First-principles data

r2SCAN+U predicts that BaV4O8 (C2/m) has an electron density-of-states effective mass of 6.5 m_e, a conduction band effective density of states N_c at 300 K of 4.2e+20 cm^-3, an energy of the next same-spin conduction band above the lowest conduction band of 0.15 eV, a separation between the spin-up and spin-down conduction band minima of 0.72 eV, a hole effective mass m_p* of 2.0 m_e and a valence-band density-of-states effective mass of 2.0 m_e.
r2SCAN+U+rVV10 predicts that KVCl4 (I-4) has an electron density-of-states effective mass of 8.5 m_e, a conduction band effective density of states N_c at 300 K of 6.2e+20 cm^-3, an energy of the next same-spin conduction band above the lowest conduction band of 0.00 eV, a separation between the spin-up and spin-down conduction band minima of 0.83 eV, a hole effective mass m_p* of 7.1 m_e and a valence-band density-of-states effective mass of 6.9 m_e.
r2SCAN+rVV10 predicts that BaBiBSe4 (C2/m) has an electron density-of-states effective mass of 3.5 m_e, a conduction band effective density of states N_c at 300 K of 1.7e+20 cm^-3, an energy separation to the next conduction band of 0.02 eV, a hole effective mass m_p* of 0.67 m_e, a valence-band density-of-states effective mass of 0.92 m_e and an effective valence band density of states (300 K) of 2.2e+19 cm^-3.
r2SCAN gives Rb3Gd(PO4)2 (P-3m1) an electron density-of-states effective mass of 25 m_e, a conduction band effective density of states N_c at 300 K of 3.1e+21 cm^-3, an energy of the next same-spin conduction band above the lowest conduction band of 0.07 eV, a separation between the spin-up and spin-down conduction band minima of 0.80 eV, a hole effective mass m_p* of 5.8 m_e and a valence-band density-of-states effective mass of 6.5 m_e.
r2SCAN gives Na2ThTeO6 (R-3) an electron density-of-states effective mass of 1.9 m_e, a conduction band effective density of states N_c at 300 K of 6.5e+19 cm^-3, an energy separation to the next conduction band of 1.58 eV, a hole effective mass m_p* of 1.8 m_e, a valence-band density-of-states effective mass of 4.4 m_e and an effective valence band density of states (300 K) of 2.3e+20 cm^-3.
r2SCAN+U gives SrVO3 (Cmcm) an electron density-of-states effective mass of 2.0 m_e, a conduction band effective density of states N_c at 300 K of 6.9e+19 cm^-3, an energy of the next same-spin conduction band above the lowest conduction band of 0.11 eV, a separation between the spin-up and spin-down conduction band minima of 0.09 eV, a hole effective mass m_p* of 32 m_e and a valence-band density-of-states effective mass of 24 m_e.
r2SCAN+rVV10 gives Fr2TcBr6 (Fm-3m) an electron density-of-states effective mass of 3.1 m_e, a conduction band effective density of states N_c at 300 K of 1.4e+20 cm^-3, an energy of the next same-spin conduction band above the lowest conduction band of 0.07 eV, a hole effective mass m_p* of 4.0 m_e, a valence-band density-of-states effective mass of 5.1 m_e and an effective valence band density of states (300 K) of 2.9e+20 cm^-3.
r2SCAN+rVV10 gives CsErHgS3 (Cmcm) an electron density-of-states effective mass of 0.39 m_e, a conduction band effective density of states N_c at 300 K of 6e+18 cm^-3, an energy separation to the next conduction band of 0.70 eV, a hole effective mass m_p* of 0.96 m_e, a valence-band density-of-states effective mass of 1.6 m_e and an effective valence band density of states (300 K) of 4.9e+19 cm^-3.
r2SCAN+rVV10 predicts that Cu3P2Se8 (P-3m1) has an electron density-of-states effective mass of 8.1 m_e, a conduction band effective density of states N_c at 300 K of 5.8e+20 cm^-3, an energy of the next same-spin conduction band above the lowest conduction band of 0.03 eV, a hole effective mass m_p* of 1.8 m_e, a valence-band density-of-states effective mass of 2.6 m_e and an effective valence band density of states (300 K) of 1.1e+20 cm^-3.
r2SCAN gives Zn2NBr (Pna21) an electron density-of-states effective mass of 0.24 m_e, a conduction band effective density of states N_c at 300 K of 2.9e+18 cm^-3, an energy separation to the next conduction band of 1.60 eV, a hole effective mass m_p* of 1.4 m_e, a valence-band density-of-states effective mass of 3.8 m_e and an effective valence band density of states (300 K) of 1.8e+20 cm^-3.
r2SCAN+rVV10 predicts that CsBiSnI6 (P312) has an electron density-of-states effective mass of 2.7 m_e, a conduction band effective density of states N_c at 300 K of 1.1e+20 cm^-3, an energy separation to the next conduction band of 0.06 eV, a hole effective mass m_p* of 4.5 m_e, a valence-band density-of-states effective mass of 4.9 m_e and an effective valence band density of states (300 K) of 2.7e+20 cm^-3.
r2SCAN predicts that NaLaCr2O8 (I-4m2) has an electron density-of-states effective mass of 1.3 m_e, a conduction band effective density of states N_c at 300 K of 3.9e+19 cm^-3, an energy separation to the next conduction band of 0.39 eV, a hole effective mass m_p* of 5.3 m_e, a valence-band density-of-states effective mass of 7.0 m_e and an effective valence band density of states (300 K) of 4.6e+20 cm^-3.
r2SCAN gives PaCu5 (F-43m) an electron density-of-states effective mass of 2.8 m_e, a conduction band effective density of states N_c at 300 K of 1.2e+20 cm^-3, an energy separation to the next conduction band of 0.00 eV, a hole effective mass m_p* of 1.0 m_e, a valence-band density-of-states effective mass of 3.8 m_e and an effective valence band density of states (300 K) of 1.9e+20 cm^-3.
r2SCAN+rVV10 predicts that C26H36N4O6 (P-1) has an electron density-of-states effective mass of 5.3 m_e, a conduction band effective density of states N_c at 300 K of 3.1e+20 cm^-3, an energy separation to the next conduction band of 0.15 eV, a hole effective mass m_p* of 21 m_e, a valence-band density-of-states effective mass of 12 m_e and an effective valence band density of states (300 K) of 1.1e+21 cm^-3.
r2SCAN+U+rVV10 predicts that K2NiCl5 (I4mm) has an electron density-of-states effective mass of 3.3 m_e, a conduction band effective density of states N_c at 300 K of 1.5e+20 cm^-3, an energy of the next same-spin conduction band above the lowest conduction band of 4.99 eV, a separation between the spin-up and spin-down conduction band minima of 1.47 eV, a hole effective mass m_p* of 1.6 m_e and a valence-band density-of-states effective mass of 4.8 m_e.
r2SCAN+rVV10 gives Rb4TlCl5 (I4/m) an electron density-of-states effective mass of 5.6 m_e, a conduction band effective density of states N_c at 300 K of 3.3e+20 cm^-3, an energy separation to the next conduction band of 0.39 eV, a hole effective mass m_p* of 1.3 m_e, a valence-band density-of-states effective mass of 5.7 m_e and an effective valence band density of states (300 K) of 3.4e+20 cm^-3.
r2SCAN+rVV10 predicts that Cs2ScI5 (I4mm) has an electron density-of-states effective mass of 5.8 m_e, a conduction band effective density of states N_c at 300 K of 3.5e+20 cm^-3, an energy separation to the next conduction band of 0.07 eV, a hole effective mass m_p* of 1.5 m_e, a valence-band density-of-states effective mass of 3.8 m_e and an effective valence band density of states (300 K) of 1.9e+20 cm^-3.
r2SCAN+U predicts that CaZnCo2F8 (Cmmm) has an electron density-of-states effective mass of 32 m_e, a conduction band effective density of states N_c at 300 K of 4.6e+21 cm^-3, an energy of the next same-spin conduction band above the lowest conduction band of 0.08 eV, a valence-band density-of-states effective mass of 20 m_e, an effective valence band density of states (300 K) of 2.3e+21 cm^-3 and a spacing between the uppermost valence band and the next one of like spin of 0.00 eV.
r2SCAN+rVV10 predicts that MgTe (F-43m) has an electron density-of-states effective mass of 0.40 m_e, a conduction band effective density of states N_c at 300 K of 6.3e+18 cm^-3, an energy separation to the next conduction band of 0.85 eV, a hole effective mass m_p* of 0.96 m_e, a valence-band density-of-states effective mass of 3.5 m_e and an effective valence band density of states (300 K) of 1.6e+20 cm^-3.
r2SCAN+U gives Cs4Fe3F10 (Cmce) an electron density-of-states effective mass of 13 m_e, a conduction band effective density of states N_c at 300 K of 1.2e+21 cm^-3, an energy of the next same-spin conduction band above the lowest conduction band of 0.21 eV, a valence-band density-of-states effective mass of 30 m_e, an effective valence band density of states (300 K) of 4.2e+21 cm^-3 and a spacing between the uppermost valence band and the next one of like spin of 0.02 eV.
r2SCAN+rVV10 gives Na2PmErTe4 (P2/m) an electron density-of-states effective mass of 1.0 m_e, a conduction band effective density of states N_c at 300 K of 2.5e+19 cm^-3, an energy separation to the next conduction band of 0.02 eV, a hole effective mass m_p* of 0.54 m_e, a valence-band density-of-states effective mass of 0.97 m_e and an effective valence band density of states (300 K) of 2.4e+19 cm^-3.
r2SCAN+rVV10 predicts that Cs4Re6(CN)4S9 (P-1) has an electron density-of-states effective mass of 4.4 m_e, a conduction band effective density of states N_c at 300 K of 2.3e+20 cm^-3, an energy separation to the next conduction band of 0.00 eV, a hole effective mass m_p* of 1.8 m_e, a valence-band density-of-states effective mass of 3.4 m_e and an effective valence band density of states (300 K) of 1.6e+20 cm^-3.
r2SCAN+rVV10 gives C12H14Cl2N2O8 (P-1) an electron density-of-states effective mass of 4.8 m_e, a conduction band effective density of states N_c at 300 K of 2.6e+20 cm^-3, an energy separation to the next conduction band of 0.40 eV, a hole effective mass m_p* of 38 m_e, a valence-band density-of-states effective mass of 26 m_e and an effective valence band density of states (300 K) of 3.3e+21 cm^-3.
r2SCAN+rVV10 gives Rb2NbCl6 (I4/mmm) an electron density-of-states effective mass of 3.0 m_e, a conduction band effective density of states N_c at 300 K of 1.3e+20 cm^-3, an energy of the next same-spin conduction band above the lowest conduction band of 0.05 eV, a hole effective mass m_p* of 49 m_e, a valence-band density-of-states effective mass of 14 m_e and an effective valence band density of states (300 K) of 1.3e+21 cm^-3.
r2SCAN+rVV10 gives Tl2LaPuS4 (P2/m) an electron density-of-states effective mass of 6.4 m_e, a conduction band effective density of states N_c at 300 K of 4.1e+20 cm^-3, an energy of the next same-spin conduction band above the lowest conduction band of 0.08 eV, a hole effective mass m_p* of 18 m_e, a valence-band density-of-states effective mass of 7.5 m_e and an effective valence band density of states (300 K) of 5.2e+20 cm^-3.